## Sn5In3 in Pmmm, neutral tin-site vacancy (V_Sn) (site 2 of 4), 32-site supercell, μ_In at the In-rich limit
HSE06 results
remark: doubtful: it includes the strain energy of another functional's geometry
formation energy: 0.38 eV

## Pt5Se8Te2 in P-3m1, neutral Se-on-Pt antisite (site 2 of 3), 45-atom cell, from the pure elements
vdW-DF3-opt2 results
remark: doubtful: it includes the strain energy of another functional's geometry
formation energy: 1.36 eV

## SnGe11Si2 in Cm, neutral silicon-site vacancy (V_Si) (site 1 of 2), 42-atom supercell, referenced to the pure elements
LDA results
remark: doubtful: it includes the strain energy of another functional's geometry
formation energy: 2.35 eV

## ZnCd3Mg2Te6 in P-4m2, neutral cadmium-on-magnesium antisite (Cd_Mg), 24-atom supercell, referenced to the pure elements
HSE06 results
remark: doubtful: it includes the strain energy of another functional's geometry
formation energy: 0.90 eV

## ZnO in P3m1, neutral oxygen-site vacancy (V_O) (site 2 of 5), 30-site supercell, μ_O at the O-rich limit
WC results
remark: doubtful: it includes the strain energy of another functional's geometry
formation energy: 4.14 eV

## AlPtTh in P31m, neutral platinum-site vacancy (V_Pt) (9-fold site), 54-atom supercell, referenced to the pure elements
HSE06 results
remark: doubtful: it includes the strain energy of another functional's geometry
formation energy: 3.69 eV

## Al2Cr3TaC2 in P3m1, neutral oxygen in an interstitial position (O_i), 32-atom supercell, referenced to the pure elements
HSE06 results
remark: doubtful: it includes the strain energy of another functional's geometry
formation energy: -2.03 eV

## BiInAu4Sb2 in I4/mmm, neutral indium-on-bismuth antisite (In_Bi), 32-atom supercell, referenced to the pure elements
mBEEF results
remark: doubtful: it includes the strain energy of another functional's geometry
formation energy: -0.28 eV

## Y6As5Bi in C2/m, neutral oxygen in an interstitial position (O_i), 36-atom supercell, referenced to the pure elements
HSE06 results
remark: doubtful: it includes the strain energy of another functional's geometry
formation energy: -1.59 eV

## AlNaP2Se6, neutral aluminum-site vacancy (V_Al) in a sheet, 40-atom supercell, referenced to the pure elements
PBEsol results
remark: doubtful
formation energy: 4.94 eV

## CdThNAs in R-3m, neutral cadmium-site vacancy (V_Cd), 32-atom supercell, referenced to the pure elements
PBEsol results
formation energy: 1.25 eV

## Sn2Ge3C in Cm, neutral Ge vacancy (next to 1 C), 30-atom cell, from the pure elements
HSE06 results
remark: doubtful: it includes the strain energy of another functional's geometry
formation energy: 0.60 eV